At the PBEsol level, the band of the rock of CH3 bonded to Si (mixed with the antisymmetric Si-C stretch of CH3 bonded to Si; the 2nd highest in wavenumber of 3 such; 2 modes per cell) at the reacting site after the step O-H* + SiMe3(NMe2) → O-SiMe3* + HNMe2 on α-quartz SiO₂(0001) surface with 9.7 geminal silanols/nm² (cell area 1.4 nm²) (remark: such values missed their lab check in r2SCAN+rVV10; the product may have lower forms) shows a harmonic wavenumber (intensity-weighted mean) of 742 cm-1.
At the PBEsol (partly with r2SCAN force constants) + T-matrix and Boltzmann transport level, Er on Hf's site in monoclinic HfO2 [P21/c] (charge -1, no free-carrier scattering, 1e20 defects/cm³) (remark: the same calculation in r2SCAN missed its lab check on dopants that give free carriers; the defect's scattering is probably a little low; the host's anharmonic force constants fit less well than usual) shows a mean phonon-defect scattering rate (1.5 THz) of 0.49 ns⁻¹, a mean phonon-defect scattering rate (2 THz) of 1.5 ns⁻¹, a mean phonon-defect scattering rate (3 THz) of 6.3 ns⁻¹, a mean phonon-defect scattering rate (4 THz) of 15 ns⁻¹, a mean phonon-defect scattering rate (6 THz) of 22 ns⁻¹ and a mean phonon-defect scattering rate (8 THz) of 40 ns⁻¹.
According to r2SCAN (VASP), Al-site As at the (111) ISF in AlN [F-43m] (charge state 0) (remark: not checked against measurements; a lower structure may be missing) has a segregation energy (on the site nearest the fault plane, negative if bound) of 0.124 eV, a segregation energy (on the lowest site near the fault, negative if bound) of -0.159 eV and a change in the fault energy per 1% of sites (of the Al sites, estimated for a dilute random solution) of 0.9 mJ/m².
At the r2SCAN+rVV10 level, the reaction NH3(g) → N(surface) + 3/2 H2(g) on N-adsorbed Si(100) (θ = 6.8 N/nm², clean starting surface: p(2×2), buckled dimers) (1.18 nm² surface cell) (remark: this method missed its lab check on metals; a rebuilt layer, which a real surface needn't reach) shows a mean reaction energy (from zero up to this coverage) of -0.41 eV.
At the r2SCAN on HSE06 geometries level, Li_Ga–Al_Ga in monoclinic Ga₂O₃ (-1 charge state, spin-1/2, at Ga sites with 4 and 6 O neighbors at average distances of 1.84 and 2.00 Å respectively, near-C1 symmetry) shows a net spin on all the Al atoms of 0.00 electrons, a net spin on all the Ga atoms of -0.02 electrons, a net spin on all the Li atoms of 0.00 electrons and a net spin on all the O atoms of 1.02 electrons.
At the transition-state theory on r2SCAN+rVV10 level, a single In adatom at a close-packed step on the Mo(110) surface (remark: this method missed its lab check on barriers; the slab's magnetism may be an artefact; the prefactor is assumed, and may be tenfold off) shows a rate per path of descending the step by exchange (25 °C) of 4.3e-08 s⁻¹, a rate per path of descending the step by exchange (100 °C) of 0.00038 s⁻¹, a rate per path of descending the step by exchange (250 °C) of 12 s⁻¹ and a rate per path of descending the step by exchange (400 °C) of 3700 s⁻¹.